crystal, space group, case, lab value, functional, remark, result
Mg2ZnO3, #164, "Cl_O (next to 3 Mg and 3 Zn), 1 in 12", -, PBE+D4, doubtful, total spin moment per cell 0.000 μ_B; maximum site-projected spin moment 0.000 μ_B
TaC(110) surface, #216, 10.2 Å film, TaC (Fm-3m): work function = 3.93 eV (298 K), r²SCAN, -, WF 4.0 eV
TaNbCN, #156, "H_N, 11.1% H", -, PBE, -, DOS within ~0.4 eV of E_F 0.462 states/eV per atom
KYOS, Pmm2, "neutral O vacancy, 32-atom cell, from the pure elements", -, vdW-DF-cx, doubtful: it includes the strain energy of another functional's geometry, defect formation enthalpy ΔH_f 6.4 eV
Bi3SbTe6, #6, -, -, rev-vdW-DF2, doubtful: the gap is so narrow that the bands may be inverted, orientationally averaged effective hole mass (harmonic average) 0.069 m₀
HfTi4N5, R-3m, "P substituting for N (site 2 of 3), 1 in 20", -, r²SCAN, -, DOS within ~0.4 eV of E_F 0.393 states/eV per atom
SnCd2Se2Te(11-20) surface, #164, 8.3 Å film, -, PBEsol, -, mean NN distance 2.705 Å; vertical distance between the film's topmost and bottommost nuclei 7.117 Å; minimum distance between any two atoms 2.658 Å
karrooite (MgTi2O5), #63, "(010) face, 9.8 Å film", "bulk MgTi2O5 (pseudobrookite, Cmcm): band gap = 3.4 eV", HSE06, -, calculated band-gap energy 4.2 eV
PbCdI4, #166, "Al_Pb, 1 in 4", -, vdW-DF, doubtful: it includes the strain energy of another functional's geometry, substitution energy 1.1 eV
HfGeSi4N8, #82, "neutral H_i, 28-atom cell, from the pure elements", -, SevenNet-0+D3(BJ) (machine-learned potential), -, defect formation enthalpy ΔH_f 0.2 eV
Ge2Si3, Imm2, "neutral Ge-on-Si antisite (site 4 of 6), 30-atom cell", -, PBEsol, -, average outward breathing displacement of the defect's nearest neighbours 0.038 Å; maximum host-atom displacement Δr_max 0.039 Å
BiSb5Se3Te6, #8, "isolated sheet, 1 layer", -, r2SCAN+rVV10, -, cleaving energy 0.3 J/m²
CdPbSTe(11-20) surface, #160, 6.3 Å film, -, PBEsol, -, E_surf 0.3 J/m²
Co, -, "film with its surfaces parallel to the (111) planes, about 8 Å thick, with Pd for the outermost Co", -, LDA, -, DOS within ~0.2 eV of E_F 0.942 states/eV per atom; spin polarisation near the Fermi level -53.30 %; maximum site-projected spin moment 1.740 μ_B
Al5AsSb4(11-20) surface, #160, 4.3 Å film, -, PBEsol, -, ionization potential 5.2 eV
baddeleyite-type HfO2(001) surface, -, 10.5 Å film, -, LDA, doubtful: it includes the strain energy of another functional's geometry, E_surf 2.0 J/m²
SnSi, #216, -, -, PBEsol0, -, calculated largest eigenvalue gap in the neighborhood of the Fermi level 1.684 eV; calculated energy separation between the highest filled and lowest empty states 1.684 eV
Pb3STe2(10-10) surface, #164, 15.6 Å film, -, PBEsol, -, E_vac − E_CBM 4.1 eV
HfCd, #129, -, -, r2SCAN+D3(BJ), doubtful, average Fermi velocity 4.896 10⁵ m/s
ZrSiS, P4/nmm, "neutral S interstitial, 24-atom cell, from the pure elements", -, PBEsol, -, defect formation enthalpy ΔH_f 4.7 eV
B2 YCu, -, -, -, PBEsol, -, DOS within ~0.4 eV of E_F 0.701 states/eV per atom
HfZr3O8, #121, -, -, PBEsol, -, calculated largest eigenvalue gap in the neighborhood of the Fermi level 4.093 eV; calculated energy separation between the highest filled and lowest empty states 4.093 eV
2H-WS2, P63/mmc, "neutral S-on-W antisite, 24-atom cell, W-rich", -, rev-vdW-DF2, -, defect formation enthalpy ΔH_f 7.1 eV
Hf2NbN3, Cmcm, "(001) surface, 4.5 Å film", -, PBEsol, -, E_surf 1.6 J/m²
CdZnCl2Br2, #8, "isolated sheet, 2 layers", -, PBE+rVV10L, -, calculated lowest direct band-gap energy E_dir 3.394 eV
gamma-CuBr(110) surface, #216, 4.0 Å film, -, PBEsol, -, mean NN distance 2.343 Å; vertical distance between the film's topmost and bottommost nuclei 2.327 Å; minimum distance between any two atoms 2.343 Å
Pb4SiGe(101) surface, #123, 8.3 Å film, -, SevenNet-0 (machine-learned potential), -, E_surf 0.3 J/m²
SnSi3GeC5, C2221, -, -, r²SCAN, -, density ρ 4.775 g/cc; mean NN distance 1.930 Å; lattice parameter a 4.526 Å; length of lattice vector b 22.79 Å; c-axis lattice parameter 4.526 Å; mean nearest-neighbour (NN) distance of silicon for a coordination number of 4 1.909 Å
Ga2TeSe, #187, "neutral V_Te, 32-atom cell, from the pure elements", -, PBE+D3(BJ), -, defect formation enthalpy ΔH_f 2.2 eV
In5P4As(100) surface, #44, 6.4 Å film, -, MACE-MPA-0+D3(BJ) (machine-learned potential), -, E_surf 0.8 J/m²
pyrophanite (MnTiO3), -, "Fe_Ti, 1 in 8", -, PBEsol, "doubtful: the moment doesn't fit the electron count, so bands are partly filled on this k-mesh", total spin moment per cell 5.252 μ_B; maximum site-projected spin moment 3.776 μ_B
Ga5AlN3P3, #156, -, -, r²SCAN, -, lattice parameter a 3.504 Å; c-axis lattice parameter 17.34 Å